| compound | symmetry | system | theory | bulk modulus [GPa] | lab value |
|---|---|---|---|---|---|
| intermetallic Ru2CoAl4 | R-3m, No. 166 | - | r²SCAN | 168 | - |
| intermetallic FeIn3 | P42/mnm, No. 136 | in the RuIn3 lattice | SevenNet-0 (machine-learned potential) | 30 | - |
| La2Au2AlInGa4 | Pmm2, No. 25 | - | r²SCAN | 87 | - |
| SnPt2S3Se3 | P3m1, No. 156 | - | rVV10 | 47 | - |
| YScCTe | P63mc, No. 186 | - | r²SCAN | 98 | - |
| intermetallic Mn2Pd4InBi | R-3m, No. 166 | - | PBEsol | 134 | - |
| barium uranium lithium sulfide Ba2ULi2S5 | C2/m, No. 12 | - | PET-OMat-S+D3(BJ) (machine-learned potential) | 45 | - |
| rock-salt SrO | Fm-3m | - | rigid-ion Morse (force field) | 76 | bulk modulus 88 GPa (rocksalt, adiabatic) |
| intermetallic UCuGa | P-62m, No. 189 | - | PBEsol | 117 | - |
| HfNiAgAl | F-43m | - | HSE06 | 128 | - |
| Zr6CSn | R-3 | - | SevenNet-0 (machine-learned potential) | 88 | - |
| NbB2 | P63/mmc | on the lattice of WB2 | PET-OMAD-S (machine-learned potential) | 336 | - |
| rubidium mercury indium telluride RbHg2InTe4 | I222, No. 23 | - | r²SCAN | 14 | - |
| cobalt silver antimonide Co2AgSb4 | R-3m, No. 166 | - | PET-OMat-S (machine-learned potential) | 86 | - |
| HgCd3STe3 | R3m, No. 160 | - | Stillinger-Weber (force field) | 47 | - |
| tungsten fluoride WF4 | I4/mmm, No. 139 | - | r2SCAN+rVV10 | 62 | - |
| ZnInAsSe | R3m, No. 160 | - | SevenNet-0 (machine-learned potential) | 46 | - |
| lanthanum cobalt palladium nitride La4CoPdN4 | Cmmm, No. 65 | - | SevenNet-0 (machine-learned potential) | 102 | - |
| magnesium cadmium zinc selenide Mg2Cd3ZnSe6 | P2/m, No. 10 | - | SevenNet-0 (machine-learned potential) | 31 | - |
| strontium calcium oxide SrCa3O4 | Pm-3m, No. 221 | - | PBEsol | 109 | - |
| Mg3HgS3Se | Amm2, No. 38 | - | PBEsol | 56 | - |
| CoNiAl6 | P-6m2 | - | MACE-MPA-0 (machine-learned potential) | 128 | - |
| PdNi2Ge4 | R-3m | - | PET-OMat-S (machine-learned potential) | 122 | - |
| Ag3Pt3NiSn | Amm2 | - | SevenNet-l3i5 (machine-learned potential) | 155 | - |
| Mg2CdBN3 | P63/mmc, No. 194 | - | r²SCAN | 107 | - |
| intermetallic CoCuAl | P3m1, No. 156 | - | PET-OMat-S (machine-learned potential) | 128 | - |
| intermetallic Fe4CoPd2Ni | P4/mmm, No. 123 | - | MACE-MPA-0 (machine-learned potential) | 159 | - |
| mercury zinc telluride Hg3Zn4Te7 | R3m, No. 160 | R3m atomic arrangement with 43% mixed pairs | Stillinger-Weber (force field) | 49 | - |
| intermetallic CaPt2Al | P4/mmm, No. 123 | - | r²SCAN | 126 | - |
| Pd2Cd | P63/mmc | - | PBEsol | 151 | - |
| AuHSe | P-1 | - | r2SCAN+D3(BJ) | 18 | - |
| SrPdTl | P-62m | - | PET-OMat-S (machine-learned potential) | 46 | - |